gaseous MnOCl2⁻, anion of: dichlorooxomanganese | ωB97M-V//ωB97X-D3(BJ) (remark: spin-contaminated) | spin degeneracy of the electronic ground state 5
free-standing wurtzite (P6_3mc) ZnO(10$\bar{1}$0) slab with 5 cation layers, before adsorption | r²SCAN+rVV10 (remark: this method missed its lab check) | interlayer relaxation between cation layers 1 and 2 relative to the bulk (numbered from the surface, averaged over both faces) -3.4 % | interlayer relaxation between cation layers 2 and 3 relative to the bulk (numbered from the surface, averaged over both faces) -0.6 %